## scheelite-type RbIO$_4$
AFQMC on cohesion (with the RPA's size correction) results
auxiliary-field QMC cohesive energy E$_{coh}$: 2.969 eV atom⁻¹
fraction of the cohesive energy due to electron correlation: 74 %

## ScNiRu (Imma)
DFT (r2SCAN) results
compression modulus: 179 GPa

## BaSO4 (I41/amd), (116) surface
DFT (r2SCAN) results
remark: perhaps lowered by a distortion
surface energy γ: 0.49 J m-2

## NiP2O6 (C2/c)
r2SCAN+U results
formation energy from the elements: -2.22 eV atom⁻¹